DFT results

formula; case; functional; remark; binding energy Eb of the bromine 3d5/2 level with respect to the vacuum level of the surface without adsorbates (calibrated to one measured line) [eV]
amorphous Ta2O5 with a surface OH density of 4.7 nm⁻²; "Br atom (bonded to Ta of the surface; accepting an H bond from O) of reacted HBr (split into Br (on Ta) and H (on O)), 0.79 nm⁻² coverage"; PBEsol ΔSCF on r2SCAN+rVV10 geometries; "its lab check passed, but had no case like this; one small patch, and a learned potential made the glass; the surface is metastable, as it has a lower form; other products may be lower"; 73.20
clean amorphous HfO2 surface; Br atom (bonded to Hf of the surface) of reacted HBr (split into Br (on Hf) and H (on O)), 0.84 nm⁻² coverage; PBEsol ΔSCF on r2SCAN+rVV10 geometries; "its lab check passed, but had no case like this; one small patch, and a learned potential made the glass; other products may be lower"; 73.93